Calculated properties

compound	symmetry	system	theory	remark	surface energy per unit area [J m-2]
molybdenum manganese boride (MoMn₂B₄)	Immm	(1 0 0) facet, 4.5 Å film	r2SCAN meta-GGA	doubtful: it includes the strain energy of another functional's geometry	2.98